First-principles data

HSE06 run on K3Ag3SbAs in No. 160, under 3 GPa finished: mean atomic volume = 27.3 A^3/atom